Simulation summary

With DFT (r2SCAN), we obtain for tetragonal SrPd₄In₆ in I4̄2m a Pd NQCC (absolute value) of 65.5 MHz and a highest zero-field quadrupole resonance frequency of the Pd nuclei of 17.5 MHz.
With DFT (r2SCAN), we obtain for tetragonal CaRhCuSi₂ in I4̄m2 an ε′(633 nm) of -7.9 and an imaginary part of the relative permittivity at 633 nm of 7.6.
Calculations on Cs2ReO2S2 in C2/c with r2SCAN+rVV10 yield a CBM effective mass of 13.00 mₑ.
With DFT (r2SCAN), we obtain for Ba2Zn4Ga in P21/m a formation enthalpy of -0.26 eV per atom.
With DFT (r2SCAN), we obtain for orthorhombic ZrVMo in Imma a total magnetic moment per atom of 0.00 μB per atom.
With DFT (r2SCAN), we obtain for monoclinic Rb₂KCdF₆ in P2₁/c a worst-axis resistivity scaling figure of merit ρ0 × λ of 56.8 ×10⁻¹⁶ Ω m² and a spin polarization of the current of -100 %.
Calculations on Sc3Cu2Si4 in C2/m with DFT (r2SCAN) yield a 11 component of the elastic stiffness tensor in Voigt notation of 178 GPa, a 12 component of the elastic stiffness tensor in Voigt notation of 96.6 GPa, a 13 component of the elastic stiffness tensor in Voigt notation of 57.6 GPa, a 22 component of the elastic stiffness tensor in Voigt notation of 237 GPa, a 23 component of the elastic stiffness tensor in Voigt notation of 58.6 GPa and a 33 component of the elastic stiffness tensor in Voigt notation of 234 GPa.
Calculations on orthorhombic Cs₂MgI₃Br in Immm with r2SCAN+rVV10 yield a hole effective mass along the b axis of 2.8 mₑ, a hole effective mass along the c axis of 5.5 mₑ and a mh* (∥ a) of 12 mₑ.
Calculations on orthorhombic HfRhPdCu in Pmmm with DFT (r2SCAN) yield a volume per atom of 14.8 Å³/atom.
Calculations on orthorhombic TbCoSi₂ in Cmcm with DFT (r2SCAN) yield a Tb 5d orbital occupancy per atom of 2.3, a mean energy of the filled terbium 5d states measured from the Fermi level of -2.89 eV, a Co 3d orbital occupancy per atom of 8.1, a mean energy of the filled cobalt 3d states measured from the Fermi level of -1.73 eV, a Si 3p orbital occupancy per atom of 2.9 and a mean energy of the filled silicon 3p states measured from the Fermi level of -3.56 eV.
With DFT (r2SCAN), we obtain for tetragonal La₂MgAu₄Ge₃ in P4̄m2 a La 5d orbital occupancy per atom of 2.2, a mean energy of the filled lanthanum 5d states measured from the Fermi level of -2.50 eV, a La 4f orbital occupancy per atom of 0.2, a mean energy of the filled lanthanum 4f states measured from the Fermi level of -1.96 eV, an Au 5d orbital occupancy per atom of 9.6 and a mean energy of the filled gold 5d states measured from the Fermi level of -5.20 eV.
Calculations on monoclinic ZrTi₂Te₄ in C2/m with r2SCAN+rVV10 yield a ⟨q_Bader⟩(Zr) of 1.49 e, a ⟨q_Bader⟩(Ti) of 1.33 e and a ⟨q_Bader⟩(Te) of -1.04 e.
With r2SCAN+U, we obtain for monoclinic Sr₃NiInO₆ in P2₁/c an E above hull of 0.0 meV atom⁻¹ and a density ρ of 5.93 g/cm^3.
Calculations on orthorhombic Sc₂Te in Pnma with DFT (r2SCAN) yield an avg. Bader vol. (Sc) of 16.6 Å^3 and an avg. Bader vol. (Te) of 37.1 Å^3.
With r2SCAN+rVV10 shifted to the HSE06 gap, we obtain for orthorhombic C₆H₂CaO₄S in Pbcm a refractive index n along [100] at λ = 589 nm of 2.03, a refractive index nb at 589 nm of 1.68 and a refractive index along the c axis at 589 nm of 2.15.
With r2SCAN+rVV10, we obtain for monoclinic BaSnS₂ in P2₁/c a mh* (15° from a) of 0.53 mₑ, a hole effective mass along the b axis of 0.56 mₑ and a m* of holes at 15° from the normal to (001) of 0.71 mₑ.
With hybrid DFT (HSE06), we obtain for trigonal BaFeCd₂H₈ in P3̄m1 a calculated minimum direct band gap of 3.11 eV and a calculated band-gap energy (incl. SOC) of 3.08 eV.
Calculations on orthorhombic Sc₅Pd₂ in Ibam with DFT (r2SCAN) yield a formation enthalpy of -0.52 eV per atom.
Calculations on Ba2LaPd9 in R-3m with DFT (r2SCAN) yield a R at λ = 450 nm of 51 %, a R at λ = 550 nm of 53 %, a R at λ = 633 nm of 54 % and a R at λ = 650 nm of 55 %.
Calculations on orthorhombic Rh₃Be₅ in Cmmm with DFT (r2SCAN) yield an energy width ΔE of the hyperbolic window of 0.00 eV and an absorptive part ε2 of the interband dielectric function averaged from 800 to 2500 nm of 28.
With DFT (r2SCAN), we obtain for orthorhombic Sc₃Ni₃In in Cmcm a ⟨q_Bader⟩(Sc) of 1.48 e, a ⟨q_Bader⟩(Ni) of -1.31 e and a ⟨q_Bader⟩(In) of -0.52 e.
With DFT (r2SCAN), we obtain for orthorhombic PrPtGa in Pnma a 11 component of the elastic stiffness tensor in Voigt notation of 132 GPa, a 12 component of the elastic stiffness tensor in Voigt notation of 76.3 GPa, a 13 component of the elastic stiffness tensor in Voigt notation of 82.4 GPa, a 22 component of the elastic stiffness tensor in Voigt notation of 166 GPa, a 23 component of the elastic stiffness tensor in Voigt notation of 107 GPa and a 33 component of the elastic stiffness tensor in Voigt notation of 144 GPa.
With DFT (r2SCAN), we obtain for tetragonal Pd₂Cu₉Au in P4/mmm a Pd 4d orbital occupancy per atom of 9.5, a mean energy of the filled palladium 4d states measured from the Fermi level of -3.02 eV, a Cu 3d orbital occupancy per atom of 9.8, a mean energy of the filled copper 3d states measured from the Fermi level of -2.54 eV, an Au 5d orbital occupancy per atom of 9.7 and a mean energy of the filled gold 5d states measured from the Fermi level of -5.19 eV.
With r2SCAN+rVV10, we obtain for monoclinic C₁₄H₁₀O₈ in C2/c a ⟨q_Bader⟩(C) of 0.47 e, a ⟨q_Bader⟩(H) of 0.30 e and a ⟨q_Bader⟩(O) of -1.19 e.
Calculations on hexagonal ScIrGa in P6̄2m with DFT (r2SCAN) yield an ε′(633 nm) of -1.9 and an imaginary part of the relative permittivity at 633 nm of 11.
With DFT (r2SCAN), we obtain for CeOs4B4 in P42/n a nearest-neighbour B–B distance of 1.78 Å, a closest Os–B contact distance of 2.12 Å and a closest Ce–B contact distance of 2.91 Å.
With r2SCAN+rVV10 shifted to the HSE06 gap, we obtain for monoclinic Rb₂HgAuI₆ in C2/m a calculated absorption onset relative to the band gap of 0.13 eV, a direct optical absorption onset E_onset at 10 μm⁻¹ of 0.80 eV, a direct absorption coefficient at 589 nm of 19 per μm and a photovoltaic efficiency limit of a 0.5 μm film from direct optical transitions of 13.1 %.
Calculations on orthorhombic AgTaO₃ in Cmcm with GW (G₀W₀@r2SCAN) yield a calculated minimum direct band gap of 3.51 eV, a quasiparticle weight at the valence band maximum of 0.75, a quasiparticle residue at the bottom of the conduction band of 0.80, a calculated band-gap energy (incl. SOC) of 3.43 eV and a calculated smallest direct gap including spin–orbit coupling (SOC) of 3.43 eV.
Calculations on tetragonal RhIr₃ in I4/mmm with DFT (r2SCAN) yield an absorptive part ε2 of the interband dielectric function averaged from 800 to 2500 nm of 60.
Calculations on Heusler Co₂VGa with DFT (r2SCAN) yield a R at λ = 450 nm of 63 %, a R at λ = 550 nm of 64 %, a R at λ = 633 nm of 65 % and a R at λ = 650 nm of 63 %.
Calculations on hexagonal Al₃BC in P6₃/mmc with DFT (r2SCAN) yield a splitting of the top two valence bands of 0.00 eV.
Calculations on cubic Sr₂HfTaO₆ in Fm3̄m with DFT (r2SCAN) yield a Sr-site Vzz of 0.00 ×10²¹ V/m², a Hf-site Vzz of 0.00 ×10²¹ V/m², a Ta-site Vzz of 0.00 ×10²¹ V/m², an O-site Vzz of -0.70 ×10²¹ V/m², a quadrupole asymmetry parameter for oxygen of 0.00 and an O NQCC (absolute value) of 0.433 MHz.